formula; space group; theory; result
YNiCuIn; F-43m; r²SCAN; "free-carrier plasma energy without interband screening 4.79 eV; lowest plasmon frequency 13.14 eV; localized surface plasmon resonance quality factor −ε1/ε2 at 633 nm 0.68; solar energy absorption of an opaque layer 38 %; luminous transmittance of a 10 nm thick film 42 %; ⟨ε2^inter⟩ (800–2500 nm) 35"
Ba3InCl3F6; P63/m; r2SCAN + spin-orbit coupling; "hole-band spin splitting 0.00 meV; valence-band spin-splitting constant 0.00 eV Å; spin splitting of the conduction band 0.00 meV; conduction-band spin-splitting coefficient α 0.00 eV Å"